First-principles data

DFT-r2SCAN run on Na2HgGeS4 [Pmn21] finished: net magnetic moment = 0.00 μB per atom
r2SCANh run on InNbO3 [R-3, #148] finished: net magnetic moment = 0.00 μB per atom
DFT-r2SCAN run on MgTi4O3 [R-3m, #166] finished: formation energy = -2.20 eV per atom
DFT-r2SCAN run on Ca3In2Si3O12 [Ia-3d, #230] finished: density = 4.44 g/cm³, energy above competing phases = -19 meV/atom, cohesive energy = 5.90 eV/atom